Computed values

SnSi6C7 in I-4m2 by DFT (r2SCAN) (remark: doubtful) -> hole mass (harmonic mean over directions) 0.613 m_e
Ge₅SnS₅Te in P3m1 by hybrid DFT (HSE06) (remark: doubtful: it relaxed to a cell whose proportions differ from the given one's by over 8%; without LO-TO splitting) -> highest zone-center phonon 371 cm⁻¹
VPd in P4/mmm by DFT (PBEsol) -> density of states within about 0.2 eV of the Fermi level 0.921 states/eV per atom, mean Fermi velocity 3.868 10⁵ m/s, shear modulus (Hill average) 108.3 GPa, Young's modulus (Hill average) 279.7 GPa, elastic constant C11 443.2 GPa, elastic constant C12 72.27 GPa
Sc₃AuIn₂Al₃ in P-62m by DFT (PBEsol) -> density of states within about 0.2 eV of the Fermi level 0.432 states/eV per atom, shear modulus (Hill average) 56.19 GPa, Young's modulus (Hill average) 140.1 GPa, elastic constant C11 151.9 GPa, elastic constant C12 52.70 GPa, elastic constant C13 66.90 GPa
TiMoReS₆ in Cm by rVV10 -> volume 19 Å³ per atom
Ag₂SnSSe₂ in Cmc2₁ by PET-MAD-S 1.6 (machine-learned potential) -> lowest optical phonon at the zone centre (negative if imaginary) 22.07 cm⁻¹
Na₄BaP₂ in R-3m by WC -> electron effective mass 0.12 electron masses
B₂NP in R3m by DFT (r2SCAN) (remark: without LO-TO splitting) -> highest zone-center phonon 1090 cm⁻¹
Cs₂PbCl₂At₂ in I4/mmm by DFT (LDA) -> formation energy -1.5 eV per atom
discandium carbide in P-3m1, (0001)-plane biaxial strain: -1% by PET-OMat-S (machine-learned potential) -> volume 18 Å³ per atom
NbRe₃ in P4₂/mmc by HSEsol+SOC -> computed band gap 0.0 eV
LaCN2Br in P21/m by DFT (PBEsol) (remark: without LO-TO splitting) -> highest zone-center phonon 2026 cm⁻¹